{"formula": "Ca4Nb2Se9", "sg": "No. 176", "xc": "DFT-PBEsol", "remark": "doubtful", "mean electronic dielectric constant ε∞": 8.665, "direction-averaged n(0)": 2.944}
{"formula": "YGaN2", "sg": "No. 10", "xc": "DFT-PBEsol", "remark": "doubtful", "mean electronic dielectric constant ε∞": 9.916, "direction-averaged n(0)": 3.149}
{"formula": "HgBeS2", "sg": "Cm", "xc": "DFT-PBEsol", "remark": "doubtful", "mean electronic dielectric constant ε∞": 7.581, "direction-averaged n(0)": 2.753}
{"formula": "Cs2Rb2BeAsP", "sg": "R3m", "case": "+1.5% biaxial strain in the (0001) plane", "xc": "DFT-r2SCAN", "remark": "doubtful", "mean electronic dielectric constant ε∞": 4.334, "direction-averaged n(0)": 2.082}
{"formula": "Sr4SbPBr2", "sg": "No. 119", "xc": "DFT-PBEsol", "remark": "doubtful", "mean electronic dielectric constant ε∞": 6.649, "direction-averaged n(0)": 2.579}
{"formula": "lithium niobate-type ZnGeO3", "xc": "DFT-r2SCAN", "mean electronic dielectric constant ε∞": 4.293, "direction-averaged n(0)": 2.072, "birefringence n∥ − n⊥ relative to the optic axis": -0.025}
{"formula": "PbC2N2S2", "sg": "No. 15", "xc": "DFT-PBEsol", "mean electronic dielectric constant ε∞": 5.709, "direction-averaged n(0)": 2.389}
{"formula": "Sr2Ca4Te3Se3", "sg": "No. 12", "xc": "DFT-PBEsol", "mean electronic dielectric constant ε∞": 6.215, "direction-averaged n(0)": 2.493}
{"formula": "BaSrScNbO6", "sg": "No. 8", "xc": "HLE16", "mean electronic dielectric constant ε∞": 4.741, "direction-averaged n(0)": 2.178}
{"formula": "BaRaPd2O6", "sg": "No. 156", "xc": "DFT (LDA)", "mean electronic dielectric constant ε∞": 5.646, "direction-averaged n(0)": 2.376, "birefringence n∥ − n⊥ relative to the optic axis": 0.646}
{"formula": "AsP3O4F4", "sg": "P1", "xc": "r²SCAN+D3(BJ)", "remark": "doubtful: it relaxed to a cell whose proportions differ from the given one's by over 8%", "mean electronic dielectric constant ε∞": 2.687, "direction-averaged n(0)": 1.639}
{"formula": "Mg2CuGaSe4", "sg": "No. 121", "case": "ε = +2.4% along [110], all other strain components zero", "xc": "DFT-PBEsol", "remark": "doubtful", "mean electronic dielectric constant ε∞": 7.455, "direction-averaged n(0)": 2.731}
{"formula": "Ba2Bi2O2Te3", "sg": "No. 12", "xc": "DFT-PBEsol", "remark": "doubtful", "mean electronic dielectric constant ε∞": 12.24, "direction-averaged n(0)": 3.498}
{"formula": "K2NaLiTe2", "sg": "No. 115", "xc": "r²SCAN+D4", "mean electronic dielectric constant ε∞": 3.968, "direction-averaged n(0)": 1.992, "birefringence n∥ − n⊥ relative to the optic axis": -0.033}
{"formula": "MgLuNO", "sg": "No. 123", "xc": "DFT-PBEsol", "remark": "doubtful", "mean electronic dielectric constant ε∞": 8.482, "direction-averaged n(0)": 2.912}
{"formula": "LiVF6", "sg": "No. 12", "xc": "DFT-PBEsol", "mean electronic dielectric constant ε∞": 2.421, "direction-averaged n(0)": 1.556}